| compound | symmetry | method | result |
|---|---|---|---|
| Zn2GaO2N | Cmc21 | GW (G0W0@r2SCAN) | calculated direct gap Eg^dir 2.99 eV; Z factor at the valence band edge 0.76; renormalisation factor Z at the conduction-band minimum 0.81; calculated band gap including spin-orbit coupling 2.99 eV; calculated minimum direct band gap with spin-orbit coupling 2.99 eV |
| Ba6Y2Ti4O17 (barium yttrium titanium oxide) | P63/mmc | HSE06 hybrid DFT | calculated direct gap Eg^dir 4.35 eV; calculated band gap including spin-orbit coupling 4.35 eV |
| Ba2MgWN4 (barium magnesium tungsten nitride) | Pmmn | r2SCAN meta-GGA | mean atoms-in-molecules (AIM) basin volume for Ba 25.0 Å3; mean atoms-in-molecules (AIM) basin volume for Mg 5.8 Å3; mean atoms-in-molecules (AIM) basin volume for W 12.6 Å3; mean atoms-in-molecules (AIM) basin volume for N 18.7 Å3 |
| CsSmMgTe3 | Cmcm | r2SCAN+rVV10 | hole effective mass along a 0.23 m_e; effective hole mass along the crystallographic c axis 2.2 m_e; hole effective mass along b 2.4 m_e |
| RbClO4 | Pnma | r2SCAN meta-GGA | me* 0.58 m_e |
| Hf-Co-Rh compound Hf6Co5Rh | C2/m | r2SCAN meta-GGA | Hf-5d N(EF) per eV per Hf atom 0.43; Co-3d N(EF) per eV per Co atom 0.29; Rh-4d N(EF) per eV per Rh atom 0.19 |
| Zr-Ti-Ag compound Zr2TiAg2 | Cmmm | r2SCAN meta-GGA | Zr 4d orbital occupancy per atom 3.3; occupied Zr 4d band center relative to the Fermi level -1.37 eV; Ti 3d orbital occupancy per atom 2.8; occupied Ti 3d band center relative to the Fermi level -1.14 eV; Ag 4d orbital occupancy per atom 9.8; occupied Ag 4d band center relative to the Fermi level -4.87 eV |
| Sc-Co-Bi compound Sc4CoBi | C2/c | r2SCAN meta-GGA | DOS at EF 0.49 per eV per atom |
| YAg2Sn2 | P4/nmm | r2SCAN meta-GGA | reflectance at 450 nm 55 %; reflectance at 550 nm 62 %; reflectance at 633 nm 59 %; reflectance at 650 nm 58 % |
| Mg-Zr-Co compound Mg3ZrCo8 | P3m1 | r2SCAN meta-GGA | DOS at EF 0.78 per eV per atom |
| LiCdPaS4 (lithium cadmium protactinium sulfide) | Imma | r2SCAN meta-GGA | volume 23.9 Å³/atom |
| Na4PdP2S8 | P-1 | r2SCAN meta-GGA | E_f -0.88 eV per atom |